First-principles data

When orthorhombic Sr3Cu2Ga2 (Pbcm) is calculated with r2SCAN, the nearest neighbours (Cu–Ga) is 2.62 Å, the nearest neighbours (Sr–Cu) is 3.07 Å and the nearest neighbours (Sr–Ga) is 3.11 Å.

When rhombohedral YBi(BO3)2 (R-3) is calculated with r2SCAN, the electron density of states mass is 2.3 m_e, the effective density of conduction states at 300 K is 8.8e+19 per cm³, the distance to the next conduction band is 0.67 eV, the hole mass is 2.3 m_e, the hole density of states mass is 7.5 m_e and the effective density of valence states at 300 K is 5.1e+20 per cm³.